DFT results

ordered Mo<sub>2</sub>Si<sub>0.75</sub>Ge<sub>0.25</sub> (P422) was studied in PET-MAD-S 1.6 (machine-learned potential), where its bulk modulus equals 208 GPa.

Cu3Ti (Fm-3m) was studied in PET-OMat-S (machine-learned potential), where its bulk modulus equals 137 GPa.

Pt<sub>4</sub>Cu<sub>3</sub> intermetallic (R3) was studied in HSE06, where its bulk modulus equals 206 GPa.

Within PBEsol, KLi2Bi (Pmmn) is found to have a bulk modulus of 16 GPa.

Within PET-MAD-S 1.6 (machine-learned potential), AuCs<sub>4</sub>IBrCl (P2/m) is found to have a bulk modulus of 11 GPa.

TiWCr<sub>2</sub> intermetallic (Fm-3m) was studied in PBEsol, where its bulk modulus equals 240 GPa.

Nb<sub>2</sub>Lu<sub>2</sub>S<sub>3</sub>O<sub>5</sub> (P1) was studied in PBEsol, where its bulk modulus equals 107 GPa.

BaAg<sub>2</sub>InSn intermetallic (Imm2) was studied in PET-OMat-S (machine-learned potential), where its bulk modulus equals 43 GPa.

Within PET-OMat-S (machine-learned potential), Pb<sub>6</sub>S<sub>2</sub>TeSe<sub>3</sub> (Cm) is found to have a bulk modulus of 45 GPa.

half-Heusler BiPtLa was studied in PET-OMAD-S (machine-learned potential), where its bulk modulus equals 76 GPa.

Sc<sub>2</sub>Cu<sub>3</sub>In<sub>2</sub> intermetallic (R-3m) was studied in MACE-MPA-0 (machine-learned potential), where its bulk modulus equals 68 GPa.

Cs2AuH5 (I4mm) was studied in PBEsol, where its bulk modulus equals 12 GPa.